RhPt<sub>2</sub>Zn (space group P4/mmm, #123) by DFT-r2SCAN => nearest neighbours (Pt–Zn) 2.68 Å, nearest neighbours (Rh–Pt) 2.76 Å
ordered Mg<sub>0.5</sub>Cd<sub>0.5</sub>S (space group Pmn2<sub>1</sub>, #31) by DFT-HSE06 => theoretical least direct gap 2.85 eV, theoretical band gap with spin-orbit coupling 2.76 eV
K<sub>2</sub>TlAs (space group Pbcm, #57) by r²SCAN+rVV10 => formation energy -0.43 eV/atom
Y<sub>6</sub>CTe<sub>3</sub>Se<sub>2</sub> (space group C2/m, #12) by r²SCAN+rVV10 => formation energy -1.62 eV/atom